Simulation summary

crystal; case; method; remark; Zn(attacked)–O(leaving) distance [Å]; r(Zn_attacked–H_mol) for the molecule's attacking atom [Å]; H–H separation between the attacking and transferring atoms of the molecule [Å]; distance d(O–H) between the leaving and transferred atoms [Å]
a-ZnSnO3; reaction Zn-O + H2 → Zn-H + H-O of one molecule with one Zn-O bond, at one 2.07 Å bond picked as typical, with the attacked Zn bonded to 4 O, and the leaving O to 3 Zn and 1 Sn at angles of 80°, 109° and 125° to the bond, in the product; r2SCAN+rVV10; "a learned potential made the glass; other bonds change too; reducing the cations instead may be far more favourable"; 2.68; 1.78; 1.43; 1.00